Simulation summary

According to r2SCAN, Ba2Zn2GeSn (P-6m2) has a lattice constant a of 4.563 Å and a lattice constant c of 9.893 Å.
At the mBEEF level, the (010) surface of Sr2Au2Sb (Immm) (9.9 Å film) (remark: doubtful) shows a density of states within about 0.2 eV of the Fermi level of 0.356 states/eV per atom.
At the r2SCAN-L level, Cu12InGaSn2 (P-6m2) (remark: doubtful: it includes the strain energy of another functional's geometry) shows a formation energy of 0.01 eV per atom.
At the r2SCAN level, Ta2WMn (Pmma) shows a formation energy of -0.06 eV per atom.